Calculated properties

With HSE, we obtain for LaSiAsO6 in P312 a calculated direct gap Eg^dir of 6.50 eV.
With PBEsol, from the optical spectrum, we obtain for AlZn in P6_3/mmc, no. 194 (wavelength: 633, thickness: 10) a free-carrier plasma energy of 9.26 eV.
Calculations on Hg2SiSe4 in I-4 with r2SCAN+rVV10 yield an average volume per atom of 25.8 Å^3/atom.
With r²SCAN, we obtain for MoSiP in C2/m, no. 12 a calculated density of 5.71 g/cm3, an energy relative to the most stable decomposition products of 148 meV atom⁻¹, an E_coh of 4.92 eV atom⁻¹ and a Fermi-level density of states of 0.12 per eV per atom.
With r2SCAN, from the optical spectrum, we obtain for Sn5AgSb3P in R3m, no. 160 (wavelength: 633, thickness: 10) a free-carrier plasma energy of 4.58 eV.
With derived from r2SCAN+U and from harmonic phonons (PBEsol), we obtain for CoGeF6 in R-3, no. 148 a PBEsol harmonic phonon heat capacity per unit volume at 298 K of 2.86 MJ/(m³·K).
With r2SCAN+rVV10, we obtain for Hg3Rb2Se4 in C222, no. 21 a magnetic moment per atom of 0.00 μB per atom.
Calculations on NbOCl2 in C2, no. 5 with the Bethe-Salpeter equation (on r2SCAN's bands) yield a Bethe-Salpeter binding energy Eb of the first singlet exciton of 0.808 eV and an energy of the lowest singlet exciton relative to the lowest triplet of 296.4 meV.
With r²SCAN, we obtain for HgAgTlTe2 in Pnma, no. 62 a heat of formation of -0.23 eV atom⁻¹.
With r²SCAN, we obtain for Ca3Ni2 in I4/mmm a heat of formation of 0.17 eV atom⁻¹.
Calculations on TcAl3B8 in Fmmm with r²SCAN yield a calculated band gap of 0.00 eV.
With r²SCAN, we obtain for K2PtH2 in Fddd a calculated density of 4.54 g/cm3, an energy relative to the most stable decomposition products of 55 meV atom⁻¹ and an E_coh of 2.75 eV atom⁻¹.
With DD-RSH-CAM with spin-orbit coupling, we obtain for LaPbO2Cl in Cmcm, no. 63 a calculated band gap of 4.70 eV.
Calculations on TlSe-type InKS2 with r2SCAN, Reuss's bound at 300 K yield a bulk modulus in the Reuss approximation at T = 300 K from the r2SCAN meta-GGA of 23 GPa.
Calculations on ZrTe5 in Cmcm, no. 63 with HSE06 with spin-orbit coupling yield a HSE06+SOC band gap of 0.00 eV, a signed inversion gap at the HSE06 level (positive if normal, negative if inverted) of -0.58 eV and a topological energy gap from the HSE06 hybrid functional of 0.00 eV.
With r2SCAN+rVV10, we obtain for the (311) surface plane of NaCl-type HgPo a surface energy per unit area of 0.41 J/m^2.